[r²SCAN] orthorhombic BiSnNi₂Au₂ in Cmcm: mass density = 12.61 g/cm3, mean nearest-neighbour (NN) spacing = 2.664 Å, lattice parameter a = 5.966 Å, lattice parameter b = 12.35 Å, lattice parameter c = 5.995 Å, mean bond length between the Ni site and its 12 nearest neighbours = 2.795 Å
[r²SCAN] trigonal ZnGeSb in P3̄m1: mass density = 5.355 g/cm3, mean nearest-neighbour (NN) spacing = 2.579 Å, lattice parameter a = 4.395 Å, lattice parameter c = 9.630 Å, mean bond length between the Zn site and its 4 nearest neighbours = 2.681 Å